Calculated properties

| Formula | Space group | System | Functional | Remark | Ionization energy [eV] |
|---|---|---|---|---|---|
| NbSeI | F-43m | (001) surface, 10.7 Å film | DFT-PBEsol | - | 4.65 |
| tetragonal Bi2SnMg | I-42d | (110) face, 14.2-Å-thick slab | DFT-PBEsol | - | 4.43 |
| Bi2Sb2Ga2Te9 | - | two-dimensional crystal | DFT-HSE06 | - | 5.36 |
| Cs2CaClI3 | Immm | (010) surface, 9.1 Å film | r2SCAN+D3(BJ) | - | 5.57 |
| tetragonal MoCu2Se4 | P-42m | two-dimensional crystal, 1L | HSEsol | - | 5.87 |
| hexagonal ordered Sn0.5Ge0.5 | P63mc | (10-10) face, hydrogen-terminated film, 7.5 Å thick | DFT-PBEsol | - | 4.49 |
| Sn4OF6 | P212121 | (010) surface, 10.7 Å film | HISS+SOC | - | 6.57 |
| monoclinic NiTa2Ge | P21/m | (010) face, 5.4-Å-thick slab | r2SCAN+rVV10 | - | 4.35 |
| Pb4SnTe5 | I4/mmm | (100) surface, 9.1 Å film | DFT-HSE06 | - | 4.78 |
| trigonal ZnCdMgSe3 | P3m1 | (11-20) face, 6.2-Å-thick slab | DFT (LDA) | - | 5.97 |
| monoclinic La3NPBi | P21/m | (010) face, 6.5-Å-thick slab | DFT-HSE06 | - | 2.36 |
| rhombohedral ordered In0.6Al0.4P0.2Sb0.8 | R3m | (11-20) face, 4.4-Å-thick slab | DFT-r2SCAN | - | 5.30 |
| tetragonal SnPb3S2Se2 | P4/mmm | (110) face, 6.0-Å-thick slab | DFT-PBEsol | - | 4.33 |
| Mo3S2Se4 | - | point defect V_S⁰ (site 1 of 2) in a sheet, 27 atoms/cell | DFT-HSE06 | doubtful | 5.39 |
| MgHg2Zn2Se5 | I-4m2 | (100) surface, 8.3 Å film | r2SCAN+D4 | - | 5.74 |
| KHgSe | - | (001) film, about 7 Å thick (on the ordered crystal's own axes), with Rb for the outermost K | DFT-PBEsol | - | 2.90 |